Calculated properties

rutile MgF2 (space group P42/mnm), (110) surface by r2SCAN+rVV10 -> ionisation energy 9.28 eV
SrMn3O4 (space group P63mc, hexagonal), (10-10) slab by r2SCAN+U -> ionisation energy 2.79 eV
YSc3O6 (space group P21/m, monoclinic), (30-1) slab by DFT-r2SCAN -> ionisation energy 6.22 eV
BeInAlSiN4 (space group Pc, monoclinic), (010) slab by DFT-r2SCAN -> ionisation energy 5.66 eV
NaCuTe (space group P4/nmm, tetragonal), (001) slab by r2SCAN+rVV10 -> ionisation energy 2.91 eV
Tl2TiO5 (space group Pnma), (101) surface by DFT-r2SCAN -> ionisation energy 6.72 eV
GaSe (space group Pmn21, orthorhombic), (010) slab by r2SCAN+rVV10 -> ionisation energy 6.20 eV [lab value: GaSe (phase not stated): ionisation energy = 5.4 eV]
KAg(NO3)F (space group P212121, orthorhombic), (011) slab by DFT-r2SCAN -> ionisation energy 5.18 eV
Cs2SrCdI6 (space group P21/c, monoclinic), (010) slab by r2SCAN+rVV10 -> ionisation energy 6.59 eV
FeN (space group P63mc, hexagonal), (10-10) slab by DFT-r2SCAN -> ionisation energy 4.25 eV
K2MgPb (space group Cmcm, orthorhombic), (100) slab by DFT-r2SCAN -> ionisation energy 2.21 eV
Ag2SnTe2S (space group Cmc21, orthorhombic), (100) slab by r2SCAN+rVV10 -> ionisation energy 5.12 eV
LiMnAs (space group P4/nmm, tetragonal), (001) slab by DFT-r2SCAN -> ionisation energy 3.42 eV
Mo2B2O9 (space group C2, monoclinic), (001) slab by DFT-r2SCAN -> ionisation energy 8.53 eV
BeAl2O4 (space group Pnma, orthorhombic), (121) slab by DFT-r2SCAN -> ionisation energy 7.18 eV
K2TlBi2F10 (space group P4/m, tetragonal), (121) slab by DFT-r2SCAN -> ionisation energy 6.86 eV